Simulation summary

We ran PBE0-D3(BJ)/SMD//B3LYP-D4 with no outer waters on the aqueous conversion of [Ti(C2H8O7P2)(OH)2(H2O)2]²⁺ (octahedral, singlet, ligand bound by 2 phosphoryl O, protonated at alcohol O and phosphoryl O ×4) to [Ti(C2H7O7P2)(OH)(H2O)3]²⁺ (octahedral, singlet, ligand bound by 2 phosphoryl O, protonated at alcohol O and phosphoryl O ×3) (balanced by liquid water; ligand, in any protonation state: 1-hydroxyethane-1,1-diphosphonate) (remark: not checked against measurements) and found that its ΔG⦵ at 25 °C is -11.4 kJ/mol.